DFT results

Ti2NbCo6Al3 [Pmm2], magnesium-on-titanium substitution (Mg_{Ti}) (next to 4 Al and 8 Co), 1 in every 8 substituted
functional: DFT-r2SCAN
energy of substitution: 0.84 eV

Sr2SnO4 [Cmce], Bi substituting for Sn, 1 in 4
functional: MACE-MPA-0 (machine-learned potential)
energy of substitution: 2.30 eV

GaBPAs [R3m], tin-on-gallium substitution (Sn_{Ga}), ε_biaxial = -1.2%, strain plane (0001) in the ordered-cell basis, doping level 1/7
functional: BEEF-vdW
remark: doubtful
energy of substitution: 2.17 eV

V2PdCu [P4/mmm], silver-on-copper substitution (Ag_{Cu}), 1 in every 8 substituted
functional: DFT-PBEsol
energy of substitution: 0.79 eV